crystal & observed & method & calculated bandgap [eV] \\
\hline
413 MAX phase AlTi4N3 & band gap = 0 eV (a metal, no gap) & r2SCAN & 0.00 \\